First-principles data

Si at the bcc Mo Σ5 (210)[001] symmetric tilt GB, one solute per 0.89 nm² of boundary area / PBEsol (remark: the same calculation in r2SCAN missed its lab check) / E_seg,min (from a bulk Mo substitutional site, negative if bound): -1.27 eV